Calculated properties

Q: What does PET-OMAD-S (machine-learned potential) give for sinoite (disilicon dinitride oxide) (at 12 GPa) (remark: without LO-TO splitting)?
A: The highest-frequency Γ mode without LO–TO splitting is 1057 1/cm.

Q: What does DFT (PBEsol) give for hcp osmium (remark: without LO-TO splitting)?
A: The highest-frequency Γ mode without LO–TO splitting is 222 1/cm.